Calculated properties

| Compound | Space group | Theory | Computed E_gap [eV] |
|---|---|---|---|
| Rb3LuF6 | I4/mmm | HSE06 | 6.8 |
| Ni3MnO4 | C2/m | r2SCAN+U | 2.5 |
| Sc2RuTe2 | I-42d | r2SCAN | 0.0 |
| ThTi2O6 | P-31m | HSE06 | 4.9 |